Computed values

The (P_Si–S_C) defect complex in 4H-SiC (in its lowest form at each charge) was studied in DD-r2SCAN (remark: the pair may not be bound; not checked against measurements), where its relaxation volume in charge state +3 with the Fermi level at the valence band maximum equals 7.7 Å³, its defect relaxation volume in charge state +3 at E_F = E_CBM equals 9.2 Å³, its strain derivative of the defect formation energy, dE_f/dε, for biaxial tension in the (001) plane, q = +3, E_F at the VBM equals -317 meV/%, its strain derivative of the defect formation energy for uniaxial stress along [100] (tensile strain positive), charge state +3, E_F at the VBM, minimum over defect orientations equals -131 meV/% and its max. dE_f/dε over orientations (uniaxial stress ∥ [100], tensile ε > 0, q = +3, E_F = E_VBM) equals -117 meV/%.